- RbKTcBr6 [P-31c, no. 163]: r2SCAN+rVV10 nearest-neighbour bond length d(Tc–Br) 2.52 Å, nearest-neighbour bond length d(K–Br) 3.27 Å, nearest-neighbour bond length d(Rb–Br) 3.37 Å
- CsTlCaCl6 [P312, no. 149]: HSE06 theoretical band gap 3.80 eV
- ZrCuSn [P6_3mc, no. 186]: r²SCAN (remark: metallic, and in good metals electrons carry most of the heat) electronic thermal conductivity κe at 300 K estimated using the Wiedemann-Franz law 16 W/m-K, B/G ratio 1.67, longitudinal speed of sound 4.99 km/s, vt 2.88 km/s, average sound velocity 3.20 km/s, Debye temperature 358 K, theoretical minimum κL 0.85 W/m-K
- La2PtZn [Amm2, no. 38]: r²SCAN average Bader charge of La 1.32 e, average Bader charge of Pt -1.81 e, average Bader charge of Zn -0.82 e
- MnPd14Ge [Amm2, no. 38]: r²SCAN formation energy -0.16 eV/atom
- La3Pd2Au4 [C2/m]: r²SCAN La 5d PDOS per atom integrated over occupied states 2.1, DOS-weighted average of E − EF over occupied La 5d states -2.75 eV, La 4f PDOS per atom integrated over occupied states 0.2, DOS-weighted average of E − EF over occupied La 4f states -2.47 eV, Pd 4d PDOS per atom integrated over occupied states 9.3, DOS-weighted average of E − EF over occupied Pd 4d states -2.89 eV
- double perovskite Ba2CaWO6 [Fm-3m, no. 225]: r²SCAN barium electric field gradient (Vzz) 0.00 ×10²¹ V/m², calcium electric field gradient (Vzz) 0.00 ×10²¹ V/m², tungsten electric field gradient (Vzz) 0.00 ×10²¹ V/m², oxygen electric field gradient (Vzz) -0.35 ×10²¹ V/m², O-site field-gradient asymmetry parameter 0.00, magnitude of e²qQ/h at the O site 0.214 MHz
- NaPa(AsO4)2 [I-4m2]: r²SCAN hole effective mass mh* in the (001) plane 4.6 m0, mh* (∥ c) 4.9 m0
- Sc3AlTe6 [Cmc21]: r2SCAN+rVV10 shifted to the HSE06 gap refractive index along the a axis at 589 nm 3.96, b-axis refractive index at 589 nm 3.81, index of refraction for c-polarized light (589 nm) 4.01
- BaSrZn2SnSi [P3m1]: r²SCAN V/N 27.7 Å³ per atom
- LaZnAl2 [Pnma]: r²SCAN formation energy -0.45 eV/atom
- As2SO6 [P2_12_12, no. 18]: r2SCAN+rVV10 As 4s PDOS per atom integrated over occupied states 1.5, centroid of the occupied As 4s PDOS (E_VBM = 0) -6.91 eV, As 4p PDOS per atom integrated over occupied states 1.6, centroid of the occupied As 4p PDOS (E_VBM = 0) -4.02 eV, S 3p PDOS per atom integrated over occupied states 1.3, centroid of the occupied S 3p PDOS (E_VBM = 0) -6.53 eV